Simulation summary

[r²SCAN+rVV10] short-circuited Mo(110)/Hf₀.₅Zr₀.₅O₂(001)/Mo(110) capacitor with a polar Pca2_1 film, 8 cation planes thick, ordered alloy, bcc Mo strained to fit the film, abrupt single-domain model, polarization counted from cubic fluorite, with W in place of the metal of the electrode's first plane at its top interface, polarized toward the top interface, at the interface that the polarization points away from (remark: not checked against measurements): N_contacts/A for O(film)–Mo(electrode) = 18.9 per nm², closest O(film)···Mo(electrode) contact = 2.07 Å, ⟨d⟩ of O(film)–Mo(electrode) contacts = 2.18 Å, N_contacts/A for Hf(film)–Mo(electrode) = 12.6 per nm², closest Hf(film)···Mo(electrode) contact = 2.95 Å, ⟨d⟩ of Hf(film)–Mo(electrode) contacts = 3.42 Å